Computed values

When a (101̄0)-oriented surface of Co1 Ni2 Zn1 (space group R3̄m) (5.1 Å thick) is calculated with DFT-PBEsol, the work function φ is 4.67 eV.

When a gold-on-zinc substitution (Au_Zn) in Ba1 Sn2 Zn1 (space group C2/c) (1-in-8 replacement) is calculated with DFT-HSE06, the energy of substitution is -0.50 eV.

When a neutral interstitial oxygen atom (Oᵢ) in ordered MgBr₀.₅I₁.₅ (space group Pm) (supercell size: 24 atoms) is calculated with rVV10, the calculated largest spacing between adjacent energy levels near the Fermi level is 1.716 eV and the calculated highest occupied to lowest unoccupied eigenvalue gap is 1.716 eV.

When neutral antisite copper on the tin sublattice (Cu_Sn) in Cu2 Sn1 Zr1 (space group P6₃/mmc) (32 atoms per supercell, pure elements as reference) is calculated with DFT-PBEsol, the E_form is 0.53 eV.